According to r²SCAN, ScRh4 (#87) has a states at the Fermi level per eV per atom of its element (Sc 3d) of 0.32 and a states at the Fermi level per eV per atom of its element (Rh 4d) of 1.07.
According to r²SCAN, Sc2Mn2C3 (#12) has a states at the Fermi level per eV per atom of its element (Sc 3d) of 0.35, a states at the Fermi level per eV per atom of its element (Mn 3d) of 0.55 and a states at the Fermi level per eV per atom of its element (C 2p) of 0.14.
At the r2SCAN+rVV10 level, C15H13NO3 (#2) shows an electrons per atom (filled shells, N 2p) of 3.7 and a band centre from the valence band top (filled shells, N 2p) of -5.75 eV.
At the r2SCAN+rVV10 level, C2H4N4O (#14) shows an energy above hull of 300 meV/atom, a cohesive energy of 4.38 eV/atom and a density of 1.61 g/cm³.
At the r2SCAN+U level, PbCoF4 (#88) shows an electron mass (in the ab plane) of 1.5 m_e and an electron mass (along c) of 13 m_e.
According to r2SCAN+rVV10, Y7MnBr12 (#148) has a mean Bader charge (Y) of 1.72 e, a mean Bader charge (Mn) of -2.85 e and a mean Bader charge (Br) of -0.77 e.
At the r²SCAN level, Sc2MgCu2 (P4/mbm) shows a unscreened plasma energy of free electrons of 3.92 eV, a least unscreened plasma energy over polarisations of 3.45 eV, a lowest plasmon of 12.68 eV, a plasmonic quality −ε1/ε2 at 633 nm of 0.39, a sunlight absorbed by an opaque piece of 37 % and a daylight through a 10 nm film of 33 %.
According to r2SCAN+rVV10, NH4HS2O7 (P21/c) has a mean Bader basin volume (N) of 14.6 Å³, a mean Bader basin volume (H) of 2.3 Å³, a mean Bader basin volume (S) of 3.8 Å³ and a mean Bader basin volume (O) of 16.8 Å³.